barium calcium zirconium oxide (Ba₇CaZr₈O₂₄) [Pm3̄m] by GGA-PBEsol => theoretical band gap 3.07 eV
rhombohedral KO₃I [R3m] by HSE06@PBE => theoretical band gap 3.02 eV; vs experimental value: KO3I (P1): optical gap 4.02 eV (single crystal, 298 K, optical absorption edge)